Simulation summary

* bare m-HfO2(-111) surface, I atom (bonded to Hf) of intact adsorbed HfI4, coverage 0.76 × 10¹⁴ cm⁻²: HSE06 ΔSCF on r2SCAN+rVV10 geometries (remark: not checked against measurements) I 3d5/2 core-level shift (CLS) from the line of I bound to Hf in gas-phase HfI4 -2.21 eV